Calculations on a 2D form of ordered CdS₀.₅Se₀.₅ with WC (remark: doubtful) yield an electron affinity of 4.58 eV.